* Ca2WO5 (Pna21), (110) surface: r2SCAN+U surface energy 0.74 J/m²
* ordered Ge$_{0.0625}$Si$_{0.9375}$C (P-42m, No. 111), (221)-oriented surface: r²SCAN (remark: may be polar) surface energy 4.01 J/m²
* ZrCs$_{2}$Te$_{3}$ (Cmcm, No. 63), (111)-oriented surface: r²SCAN surface energy 0.19 J/m²
* Ru$_{6}$Ti$_{6}$AsP$_{5}$ (P-62m, No. 189), (10-12)-oriented surface: r2SCAN+rVV10 surface energy 2.27 J/m²